r2SCAN+rVV10 gives hexagonal MoC(10-10) on top of trirutile MgSb2O6(100) a d_min (film–substrate) of 1.29 Å and an interface dipole potential of -0.931 eV.